r2SCAN+rVV10//rev-vdW-DF2 predicts that the reaction cyclo[CH(O)CHCH2CHCHCH]* → cyclo[CCH(O)CHCH2CHCH]* + H* on Ir(211) (remark: not checked against measurements) has a reaction energy (each species adsorbed separately) of -0.12 eV.

ωB97M-V//ωB97X-D3(BJ) gives gaseous Sn(allyl)⁻ (triplet, rearranged, anion of: (allyl)tin) an electronic energy of the singlet relative to the triplet of 0.26 eV.

r2SCAN gives an O atom (bonded to 1 Ga and 3 Zn; 2.89 Å from the defect) at an O vacancy holding two H (charge +2; as one H on metal and a hydroxyl; the missing O was bonded to 1 Ga and 2 Zn; nearest metals Ga at 2.1 Å, Zn at 2.2 Å, Zn at 2.5 Å, Zn at 3.3 Å and Ga at 3.9 Å) in amorphous InGaZnO4 of low density (5.53 g/cm³) (remark: such values missed their lab check; a learned potential made the glass) a quadrupole coupling C_Q of ¹⁷O of -1.22 MHz and a field-gradient asymmetry η of 0.57.

r2SCAN+rVV10 predicts that a surface O atom (bonded to H and Si, and to Hf of the adsorbate; 3.3 Å below the adsorbate-free surface's top heavy atom) beside intact adsorbed HfF4 on silylated SiO₂ (α-cristobalite, (101) face) with 2.4 –OSi(CH₃)₃ and 2.4 residual OH per nm² (0.61 nm⁻² coverage) (remark: one of several forms of this termination) has a bond length O-H of 0.97 Å, a bond length O-Si of 1.67 Å and a bond length O-Hf (to the adsorbate) of 2.31 Å.

PBEsol on HSE06 geometries gives fluorine at an interstitial site neighboring hydrogen at an interstitial site in monoclinic HfO₂ (space group #14) (charge +1, spin 1/2, about C1 symmetry, nucleus: Hf with 7 O at 2.04 to 2.24 Å, 4.25 Å from the atom with the most spin) a net spin on the atom (in its Voronoi cell) of 0.007 electrons.

HISS predicts that gallium-site rhenium in GaN (spin state with total moment 2 μB for defect charge +2 and 1 μB for defect charge +1) (remark: from an extrapolated curve; such barriers missed their lab check, and real ones can be far lower) has a classical capture barrier from the configuration-coordinate curves (electron capture at charge +2) of 0.64 eV.

ωB97M-V//ωB97X-D3(BJ) predicts that the gas-phase dissociation Mg(OH)(OtBu)⁺ → Mg(OtBu)⁺ (rearranged) + OH (remark: not checked against measurements) has a dissociation energy at 0 K of 2.87 eV.

rev-vdW-DF2 with spin-orbit coupling predicts that a HfSe₂ monolayer on a polar CuInP₂Se₆ monolayer (√3×√3 supercell stacked on 1×1 with a 30° rotation, lattice mismatch taken up by the polar layer, whose dipole points towards the HfSe₂ on its side with Cu) (remark: not checked against measurements) has a valence band maximum relative to the vacuum above (at Γ in the supercell's folded zone) of -5.486 eV, a share of the valence band maximum on layer 1 from the bottom of 4 %, a share of the valence band maximum on layer 2 from the bottom of 96 %, a conduction band minimum relative to the vacuum above (at M in the supercell's folded zone) of -5.172 eV, a share of the conduction band minimum on layer 1 from the bottom of 2 % and a share of the conduction band minimum on layer 2 from the bottom of 98 %.

rev-vdW-DF2 predicts that Ni(cyclo[CCHCHCHCH]) adsorbed on Si-terminated NiSi2(111) (remark: this method missed its lab check; some starts fell apart, so it may be short-lived) has a formation energy (against Ni(s), CH4(g) and H2(g)) of 5.03 eV.

HSE06 on r2SCAN geometries predicts that an O atom (bonded to 2 Ga and 1 Zn; 2.75 Å from the defect) at an O vacancy (charge +2; the missing O was bonded to 1 In, 1 Ga and 1 Zn; nearest metals In at 2.3 Å, Zn at 2.5 Å, Ga at 2.7 Å, In at 3.4 Å and In at 3.5 Å) in amorphous In-Ga-Zn oxide (In:Ga:Zn = 1:1:4) (remark: such values missed their lab check; a learned potential made the glass) has a quadrupole coupling C_Q of ¹⁷O of -4.58 MHz.

rev-vdW-DF2 predicts that the reaction C2H2* → 2 CH* on Si-terminated TaSi2(10-12) (remark: not checked against measurements) has a reaction energy (each species adsorbed separately) of -0.44 eV.

DD-RSH-CAM predicts that tungsten-site potassium in 2H-WSe₂ has a transition level above valence band (-1/-2) of 0.87 eV and a transition level below conduction band (-1/-2) of 0.64 eV.

ωB97X-D3(BJ) predicts that the gas-phase reaction CH3CH2OH + cyclo[NHSiH2NHSiH2] → CH3CH2OSiH2NHSiH2NH2 (second reactant: a molecular model of a silazane ring of two Si; surface modeled: silicon nitride) has a H-O distance (broken bond, in the product) of 4.09 Å, a H-O Mayer bond order (broken bond, in the product) of 0.00, a H-N distance (new bond in the product) of 1.01 Å, a H-N Mayer bond order (new bond in the product) of 0.95, a Si-O distance (new bond in the product) of 1.64 Å and a Si-O Mayer bond order (new bond in the product) of 1.16.

ωB97M-V//ωB97X-D3(BJ) gives the Br⁻ + CoCl₂⁺ ion-pair channel of gas-phase CoCl₂Br under electron impact (remark: not checked against measurements) a thermochemical threshold energy at 0 K of 8.57 eV.

rev-vdW-DF2 on r2SCAN+rVV10 geometries gives the reaction Si-O + H2O → Si-OH + H-O of one molecule with one Si-O bond in a-MgSiO₃ (at one 1.6 Å bond chosen for a low-energy saddle point, where the Si under attack has 4 O neighbours and the leaving O has 1 Si and 3 Mg, its other bonds lying at 116°, 118° and 139° to this one) (remark: barely checked against measurements; a learned potential made the glass; other bonds change too; probably about 0.2 eV too low, to judge by coupled cluster on molecules; the search is unsure in glasses with a metal; the attacked bond doesn't fully break; counted from a lower form of the glass) a transition-state energy (relative to the free gas and the empty glass) of 0.20 eV.

ωB97X-D3(BJ) predicts that gaseous TiCl3 (name: titanium trichloride) has a harmonic wavenumber (mode 1 of 6 in ascending order) of 86 cm-1, a harmonic wavenumber (mode 2 of 6 in ascending order) of 101 cm-1, a harmonic wavenumber (mode 3 of 6 in ascending order) of 101 cm-1, a harmonic wavenumber (mode 4 of 6 in ascending order) of 376 cm-1, a harmonic wavenumber (mode 5 of 6 in ascending order) of 512 cm-1 and a harmonic wavenumber (mode 6 of 6 in ascending order) of 512 cm-1.

r2SCAN+rVV10 gives (Zn, V)-codoped w-AlN with Zn on 16.7% and V on 8.33% of cation sites (zero pressure, one Al₃₆Zn₈V₄N₄₈ SQS, single-domain state) (remark: this method missed its lab check; the gap is narrow, which makes responses unsure) a piezoelectric constant d33 of 5.5 pm/V, a piezoelectric constant d31 of -2.2 pm/V, a piezoelectric constant d15 of -2.3 pm/V and a piezoelectric constant d33,f of a clamped film (along c) of 4.08 pm/V.

r2SCAN-D4/SMD//B3LYP-D4 predicts that H₂O₂ oxidation of the Si–H bond of the Si model cluster SiH(SiH₃)₂–H in water (3 additional H2O treated explicitly, etchant at 1 mol dm⁻³, oxidation in one elementary step as an alternative to the lowest route found) (remark: this method missed its lab check; a closed shell was kept, though an open one is lower) has a Gibbs energy barrier at 25 °C (largest rise from the reactants or any minimum reached first) of 101.0 kJ/mol.

r2SCAN-D4//ωB97X-D3(BJ) predicts that the gas-phase dissociative ionization e⁻ + AlCl(OH) → Al(OH)⁺ + Cl + 2 e⁻ (remark: not checked against measurements) has a thermochemical threshold energy at 0 K of 12.03 eV.

r2SCAN+rVV10 gives the etch step (*Ge)GeF3 + HF(g) → *GeH + GeF4(g) (HF breaking the last Ge-Ge back bond; once the site has reacted with 2 F2) on Si0.5Ge0.5(100)-(2×1), with one F on each dimer atom (1.22 nm² cell) (remark: one random arrangement of the alloy) a Ge-F distance at the transition state (a bond that the reaction forms) of 1.90 Å, a Ge-H distance at the transition state (a bond that the reaction forms) of 1.80 Å, a F-H distance at the transition state (a bond that the reaction breaks) of 1.24 Å, a Ge-Ge distance at the transition state (a bond that the reaction breaks) of 2.79 Å and a lower bound on the transition state's imaginary frequency of 984 cm-1.

r2SCAN+rVV10//rev-vdW-DF2 predicts that the step in which adsorbed CH₃C(CH₃)N and adsorbed O react to give adsorbed CH₃C(CH₂)N and adsorbed OH on Ni(111) (remark: the same calculation in rev-vdW-DF2 missed its lab check) has an activation barrier from the separately adsorbed reactants of 0.97 eV.

scalar-relativistic r2SCAN predicts that a pair of neutral As and Pd atoms in vacuum (lowest-lying state found, unrestricted orbitals) has an expectation value of S² (0.3 Å apart) of 1.76, an expectation value of S² (0.35 Å apart) of 0.75, an expectation value of S² (0.4 Å apart) of 0.75, an expectation value of S² (0.45 Å apart) of 0.76, an expectation value of S² (0.5 Å apart) of 0.76 and an expectation value of S² (0.6 Å apart) of 0.76.

HSE06 gives an oxygen divacancy in MgO (charge +1, spin 1/2, about D2h symmetry, nucleus: Mg with 4 O at 2.05 to 2.11 Å, 3.03 Å from the atom with the most spin, mean of 2 alike) a quadrupole coupling eQVzz/h of ²⁵Mg of 4.54 MHz, a field-gradient asymmetry η of 0.24, a net spin on the atom (in its Voronoi cell) of 0.054 electrons, a net s spin on the atom (in its PAW sphere) of -0.007 electrons, a net p spin on the atom (in its PAW sphere) of 0.002 electrons and a net d spin on the atom (in its PAW sphere) of 0.003 electrons.

optB88-vdW//rev-vdW-DF2 predicts that CH₃CHC* dissociation to CH₂CHC* + H* at the (101̄1) surface of ruthenium (remark: the same calculation in rev-vdW-DF2 missed its lab check) has an activation barrier from the adsorbed reactant of 0.36 eV.

LAK on r2SCAN geometries predicts that a Zn atom (neighbours O at 1.92, 1.97, 2.10 and 2.38 Å; H at 1.78 Å; nearest metal Zn at 2.72 Å; 1.78 Å from the defect) at interstitial H (charge 0; as H on metal; nearest metals Zn at 1.8 Å, Ga at 2.6 Å, Zn at 2.8 Å, In at 2.8 Å and In at 3.1 Å) in amorphous oxide with a metal composition of In:Ga:Zn = 4:2:3 (remark: a learned potential made the glass; the structure isn't a minimum in HSE06; this form is never the stable one in HSE06) has a net s spin on the atom (in its PAW sphere) of 0.003 electrons, a net p spin on the atom (in its PAW sphere) of 0.019 electrons and a net d spin on the atom (in its PAW sphere) of 0.043 electrons.

optB88-vdW//rev-vdW-DF2 gives scission of SiF₂I* into SiF₂* and I* on Si-terminated MnP-type RhSi(011) (cell axes ordered b < a < c) (remark: the same calculation in rev-vdW-DF2 missed its lab check; the saddle has no imaginary mode on a rigid slab) an activation barrier from the adsorbed reactant of 0.01 eV.

DD-r2SCAN gives oxygen-site fluorine neighboring fluorine at an interstitial site in monoclinic ZrO₂ (space group #14) (lowest-energy structure taken separately for each charge) (remark: not checked against measurements) a lowest principal value of the elastic dipole (positive if it expands the crystal) (charge 0) of -3.5 eV, a middle principal value of the elastic dipole (positive if it expands the crystal) (charge 0) of 1.7 eV and a highest principal value of the elastic dipole (positive if it expands the crystal) (charge 0) of 4.7 eV.

r2SCAN+rVV10//rev-vdW-DF2 gives C14 Al₂Hf a harmonic enthalpy of formation at 298 K of -0.514 eV/atom.

r2SCAN gives 1L-SnS (SnS-type) (at -2% strain along the armchair axis with the other axis held, in a form with the cell's two metals shifted opposite ways, on the polar form's lattice) (remark: not checked against measurements) an energy relative to the polar form of 83.92 meV per 4-atom cell.

r2SCAN+rVV10 predicts that the reaction [C2H3O2]* + Ru(dmbd)(CO)3 → [C2H3O2]Ru(dmbd)(CO)2* + CO (Ru(dmbd)(CO)3 = tricarbonyl(2,3-dimethylbutadiene)ruthenium) at a full inhibitor layer of acetic acid (bound by AcOH + NH2* → C2H3O2* + NH3; 4.3 per nm²), less one molecule per cell, on amorphous Si₃N₄ with surface densities of 4.3 NH₂ and 4.3 NH per nm² (surface cell area 1.16 nm²) (remark: an unconfirmed saddle; one patch of a glass that a learned potential made; the slab has a lower form) has a reacting Ru-O distance at the transition state of 2.68 Å and a reacting Ru-C distance at the transition state of 2.58 Å.

r2SCAN+rVV10 gives wurtzite Al₀.₇₅Sc₀.₂₅N with Zn on 4.17% of the cation sites and O on 4.17% of the anion sites (fully relaxed, single Al₃₄Sc₁₂Zn₂N₄₆O₂ SQS) a longitudinal sound speed along c at open circuit of 9.20 km/s.

LDA gives Gd-doped wurtzite AlN with Gd on 16.7% of cation sites ((0001) epitaxial film, biaxial strain of +1%, alloy modelled by one Al₄₀Gd₈N₄₈ SQS, spatially uniform P reversal passing through hexagonal BN-like layers) a spontaneous polarization (half the charge switched along c) of 116.6 μC/cm².